crystal & symmetry & theory & remark & energy of mixing from HfZr3O8 and HfTi3O8 in the Amm2 structure [meV/atom] \\
\hline
orthorhombic Ti2ZrHfO8 & Amm2 & PBEsol & doubtful: the cell and its end members may not have kept one structure & 43.61 \\